According to r2SCAN, Zn₃O(SO₄)₂ (No. 11) has a position of the hole polaron level relative to the valence band edge of 2.06 eV and a self-trapping energy EST of a hole of 0.579 eV. According to PBEsol, Ti₂AuBe₂ (No. 127) has a formation energy from the elements of -0.4 eV/atom.